Q: What does DD-PBE0 on HSE06 geometries give for a manganese-on-aluminum substitution in sapphire (Al2O3) (charge +1, spin 3/2, about C3 symmetry, nucleus: Al with 6 O at 1.85 to 1.96 Å, 3.28 Å from the atom with the most spin, mean of 3 alike) (remark: the isotropic part lacks core polarization)?
A: The ²⁷Al Fermi contact coupling A_iso is 2.03 MHz and the axial part b of the aluminum-27 hyperfine interaction (A∥ = A_iso + 2b) is 0.71 MHz.

Task: estimate the r²SCAN on HSE06 geometries result for the complex formed by an yttrium-on-aluminum substitution and a native nitrogen interstitial in wurtzite AlN (P63mc) (charge +2, spin 1/2, about C1 symmetry, nucleus: Al with 4 N at 1.83 to 2.00 Å, 2.49 Å from the atom with the most spin) (remark: the isotropic part lacks core polarization).
Answer: ²⁷Al Fermi contact coupling A_iso 25.0 MHz and axial part b of the aluminum-27 hyperfine interaction (A∥ = A_iso + 2b) 4.57 MHz